At the r2SCAN on r2SCAN+rVV10 geometries level, a surface Co atom (bonded to 9 Co, and to F of the adsorbate; 0.1 Å above the adsorbate-free surface's top heavy atom; one of 6 alike) beside intact adsorbed WF6 on bare Co(0001) surface (coverage 1.19 × 10¹⁴ cm⁻²) (remark: partly dissociated, with a bond stretched by over 18%) shows a Q$_{Bader}$ of Co (ground state) of 0.14 e, a final-state partial charge on Co from Bader analysis, including the charge of the core hole of 0.02 e, a Co local magnetic moment (spin part, ground state) of 1.84 Bohr magnetons and a Co local spin moment in the core-ionized state of 0.53 Bohr magnetons.